We ran DFT-r2SCAN on the (11-20) surface plane of InGaNAs in P3m1, No. 156 (3.8 Å thick) and found that its EA is 3.4 eV.